Simulation summary

AlB2N3 in Cmc21, +3% isotropic strain within the (001) plane / PET-OMat-S (machine-learned potential) / E_strained − E_unstrained: 27.23 meV/atom / average in-plane normal stress (+ tensile, − compressive): 18.80 GPa
Rb2KTeH in P4/mmm, under uniaxial strain of +1% in the [100] direction / SevenNet-l3i5 (machine-learned potential) / E_strained − E_unstrained: 0.262 meV/atom / uniaxial tensile stress (negative in compression): 0.239 GPa